compound	space group	system	method	result
IKNiO6	P312, #149	+2.4% uniaxial strain along [0001]	r2SCAN	absorption edge at α = 10 μm⁻¹ 1.939 eV; RI at 589 nm 3.102; 193 nm extinction coefficient 0.614
S2Se3TeW3	Cm, #8	+4.5% shear strain between [100] and [010]	HSE06+D3	absorption edge at α = 10 μm⁻¹ 2.386 eV; R(589 nm) 35.28 %; RI at 589 nm 3.925; 589 nm extinction coefficient 0.038; RI at 193 nm 2.524; 193 nm extinction coefficient 2.242